Computed values

Calculations on the recoil ejection of O from the surface of initially bare Cu(111), then modified (added O: 9.1 per nm²) (kick along the outward normal to the O atom, which has 4 O-Cu bonds to the surface and lies 1.45 Å below the highest atom, 0.66 nm² cell at 0 K) with r2SCAN molecular dynamics (remark: not checked against measurements) yield an outward kinetic energy left to the O once it has escaped (estimated after a recoil of 7.426 eV) of 0.48 eV and an outward kinetic energy left to the O once it has escaped (estimated after a recoil of 8.657 eV) of 2.09 eV.